Simulation summary

We ran RPBE on ordered In0.25Sc0.75N [P-6m2, #187] and found that its hole mass (harmonic mean over directions) is 0.297 m_e.
When AlGa3O6 [R3] (-1% biaxial strain in the (0001) plane) is calculated with PBE+D3, the hole mass (harmonic mean over directions) is 1.439 m_e, the energy relative to the unstrained cell is 2.896 meV/atom and the mean in-plane stress, positive in tension is -4.861 GPa.
We ran PBEsol on a two-dimensional (2D) nanosheet of Ge2PBr (biaxially strained in plane by -1%) and found that its hole mass (harmonic mean over directions) is 0.318 m_e, its energy relative to the unstrained cell is 1.258 meV/atom and its mean in-plane stress, positive in tension is -0.971 N/m.
We ran PBE on Rb2Li2AsBr [R3m, #160] (remark: doubtful) and found that its hole mass (harmonic mean over directions) is 1.589 m_e.
We ran AM05 on Pb2ZrHfO6 [P4/mmm, #123] (remark: doubtful) and found that its hole mass (harmonic mean over directions) is 1.701 m_e.
When Cs4PbSnSe6 [Cm, #8] is calculated with PBE (remark: doubtful), the hole mass (harmonic mean over directions) is 1.919 m_e.
We ran PBE on ordered Mg0.2Zn0.8O [Cm, #8] (+2% (100) biaxial strain, out-of-plane dimension fixed) and found that its hole mass (harmonic mean over directions) is 0.538 m_e, its energy relative to the unstrained cell is 8.219 meV/atom and its mean in-plane stress, positive in tension is 5.368 GPa.
When BaAl2HfO6 [P4/mmm, #123] is calculated with PBE, the hole mass (harmonic mean over directions) is 2.051 m_e.